{"compound": "Li2CeTeO6", "space_group": "R-3", "method": "r2SCAN", "E_CB2 − E_CB1 [eV]": 0.05, "mh [m_0]": 2.3, "mh* (DOS) [m_0]": 8.1, "valence-band effective DOS at 300 K [cm^-3]": 5.8e+20, "energy separation ΔE to the next valence band [eV]": 0.21}